{"formula": "CrSbSe₃", "sg": "No. 62", "case": "Ni_Cr center, 1 out of 8", "xc": "HSE06", "remark": "doubtful: it includes the strain energy of another functional's geometry", "substitutional energy [eV]": 1.48}
{"formula": "Bi₂GaLa", "sg": "No. 191", "case": "Te_Bi center (next to 4 Bi and 4 La), 1 out of 24", "xc": "r2SCAN", "substitutional energy [eV]": -0.74}
{"formula": "Pt₂ScSi₂", "sg": "No. 129", "case": "Ni_Si center (4-fold site), 1 out of 16", "xc": "r2SCAN", "remark": "doubtful", "substitutional energy [eV]": 0.55}
{"formula": "Sn₂NiY₆", "sg": "No. 189", "case": "Pb_Sn center, 1 out of 6", "xc": "HSE06", "substitutional energy [eV]": 0.32}
{"formula": "VSiC₂", "sg": "No. 156", "case": "P_Si center (site 2 of 3), 1 out of 12", "xc": "HSE06", "remark": "doubtful: it includes the strain energy of another functional's geometry", "substitutional energy [eV]": 0.63}
{"formula": "WHfSi", "sg": "No. 62", "case": "Co_Si center, 1 out of 8", "xc": "r2SCAN+rVV10", "remark": "doubtful: it includes the strain energy of another functional's geometry", "substitutional energy [eV]": 2.09}
{"formula": "Sc₃SiS₂", "sg": "No. 12", "case": "Ti_Sc center (site 1 of 2), 1 out of 15", "xc": "PET-OMat-S (machine-learned potential)", "substitutional energy [eV]": 1.30}
{"formula": "cubic WO₃", "case": "Cd_W center, 1 out of 8", "xc": "r2SCAN", "substitutional energy [eV]": 13.02}
{"formula": "Ni₃CoNb₂", "sg": "No. 194", "case": "Ru_Co center, 1 out of 6", "xc": "r2SCAN", "substitutional energy [eV]": -0.12}
{"formula": "Ba₃NF₃", "sg": "No. 11", "case": "P_N center, 1 out of 4", "xc": "r2SCAN", "substitutional energy [eV]": -0.64}
{"formula": "FeWV₂", "sg": "No. 225", "case": "Ti_V center, 1 out of 16", "xc": "PBEsol", "substitutional energy [eV]": -0.19}
{"formula": "Mg2AuSn", "sg": "P4/mmm", "case": "Ag substituting for Au, 1 in 8", "xc": "HSE06", "substitutional energy [eV]": 0.71}